rhombohedral barium thulium oxide Ba3Tm4O9 [R32, #155] was studied in r2SCAN meta-GGA, where its ρ equals 7.85 g cm⁻³ and its decomposition energy (negative if stable) equals 10 meV atom⁻¹.